{"formula": "SrBiO3", "sg": "#167", "case": "hole-type charge carriers", "xc": "r2SCAN with spin–orbit coupling", "remark": "The undoped crystal's own electrons and holes change the coefficient by 10 μV/K or more up to 10²¹ per cm³ at 300 K, up to 10²¹ at 600 K and up to 10²¹ at 900 K, and the second set's often at heavier doping and lower temperature too. Those values hang on the overlap, and on giving electrons and holes the same relaxation time. r2SCAN can close a real gap. HSE06 gives these bands no gap", "S at carrier concentration 1e+18 cm⁻³ and T = 600 K [uV/K]": 7, "S at carrier concentration 1e+19 cm⁻³ and T = 600 K [uV/K]": 7, "S at carrier concentration 1e+20 cm⁻³ and T = 600 K [uV/K]": 7, "S at carrier concentration 1e+21 cm⁻³ and T = 600 K [uV/K]": 5}
{"formula": "YNi6Ge4", "sg": "P-6m2", "xc": "r²SCAN", "TCR at room temperature [% per K]": 0.37, "ρ(77 K) [μΩ-cm]": 5.5, "ρ_wire (8 nm, 300 K, best of three axes) [μΩ-cm]": 38, "current-weighted average electron MFP ⟨ℓ⟩ at room temperature [nm]": 6.4, "Drude lifetime τD at room temperature [fs]": 14, "Wiedemann–Franz estimate of κe at room temperature [W/mK]": 20}